Computed values

Within r2SCANh, La5Lu3Hf8O28 (space group R3m, no. 160) is found to have a calculated smallest direct gap of 3.38 eV and a density of 8.67 g cm⁻³.

FeVO2(OH)2 (space group Fdd2, no. 43) was studied in r2SCAN+U, where its calculated smallest direct gap equals 1.29 eV.

Within HSEsol, BaPb2F6 (space group P31c, no. 159) is found to have a calculated smallest direct gap of 6.14 eV, a calculated fundamental gap including spin–orbit effects of 5.24 eV, a density of 7.63 g cm⁻³ and a decomposition energy (negative if stable) of 26 meV atom⁻¹.

half-Heusler LiMgSb (space group F-43m) was studied in r2SCANh, where its calculated smallest direct gap equals 2.85 eV, its calculated fundamental gap including spin–orbit effects equals 1.70 eV, its density equals 3.50 g cm⁻³ and its decomposition energy (negative if stable) equals -85 meV atom⁻¹.

In experiments on NaFeO2 (phase not stated), the density is 4.05 g/cm³. alpha-NaFeO2 (space group R-3m) was studied in HSE06, where its calculated smallest direct gap equals 3.70 eV and its density equals 4.35 g cm⁻³.

RbBiF4 (space group I4_1md, no. 109) was studied in HSE06, where its calculated smallest direct gap equals 6.58 eV.

Experimentally, TlInTe2 (I4/mcm) has a band gap of 0.86 eV (indirect). tetragonal TlInTe2 (space group I4/mcm, no. 140) was studied in HSEsol, where its calculated smallest direct gap equals 0.94 eV, its calculated fundamental gap including spin–orbit effects equals 0.70 eV, its density equals 7.47 g cm⁻³ and its decomposition energy (negative if stable) equals -76 meV atom⁻¹.

Cu2CdSiSe4 (space group Pmn21) was studied in HSE06, where its calculated smallest direct gap equals 1.57 eV.

Within GGA-PBE, WSi2N4 (space group P63/mmc) is found to have a calculated smallest direct gap of 2.70 eV.

rhombohedral BiAlO3 (space group R3c, no. 161) was studied in r2SCAN+rVV10, where its calculated smallest direct gap equals 3.46 eV.

Within r2SCAN+rVV10, RbGaSnTe4 (space group I222, no. 23) is found to have a calculated smallest direct gap of 0.76 eV.

Li6PN (space group R-3m) was studied in HSE06, where its calculated smallest direct gap equals 2.06 eV.